transition-state theory on ωB97M-V//r2SCAN+rVV10 gives the reaction PH2(tBu) → C4H10P* + H* (by P-H scission, with the H going to the surface's O; PH2(tBu) = (tert-butyl)phosphine) on amorphous Al2O3 with 7.2 OH per nm² (1.11 nm² cell, gas at 10 Pa) (remark: r2SCAN+rVV10 missed its lab check on sticking probabilities; a lower path may exist; one patch of a glass that a learned potential made; the slab has a lower form) an activation energy of the reaction from the adsorbed state, from the local Arrhenius slope at 250 °C of 1.83 eV, a log10[k(250 °C)/s⁻¹] for the adsorbed precursor state reacting of -4.5, a decadic logarithm of the reverse reaction rate constant, k in s⁻¹, at 250 °C of 7.2 and a log10 of the forward rate per site in s⁻¹ at 250 °C, ignoring the reverse reaction of -9.3. HSE06 on r2SCAN+rVV10 geometries predicts that wurtzite GaN alloyed with In at 4.17% of the cation sites (zero external stress, single Ga46In2N48 SQS cell, lowest-lying free (unconstrained) switching path found, 48-f.u. cell) (remark: not checked against measurements) has a ferroelectric switching barrier of 108.5 meV per formula unit. r2SCAN meta-GGA gives Ti on Hf's site in monoclinic HfO2 (P21/c) (remark: this charge state isn't settled) a titanium Bader net charge at a total defect charge of +2 of 2.34 e. LAK gives tetragonal Au2 In1 Zr2 (P4/mbm, tetragonal) (structure optimized with r2SCAN) a ballistic-limit conductance per cross-sectional area, current crossing the (001) plane of 0.505 ×10¹⁵ S/m², a ballistic-limit conductance per cross-sectional area, current crossing the (100) plane of 0.314 ×10¹⁵ S/m², a ballistic-limit conductance per cross-sectional area, current crossing the (110) plane of 0.301 ×10¹⁵ S/m², a ballistic-limit conductance per cross-sectional area, current crossing the (101) plane of 0.491 ×10¹⁵ S/m² and a ballistic-limit conductance per cross-sectional area, current crossing the (111) plane of 0.472 ×10¹⁵ S/m².